Simulation summary

Calculations on the (102) surface of Bi4WO8Te in P-42m with r2SCAN meta-GGA yield a surface energy of 0.21 J/m².
Calculations on a (110)-oriented BeCdAs4 surface in F222 with r2SCAN meta-GGA yield a surface energy of 0.59 J/m².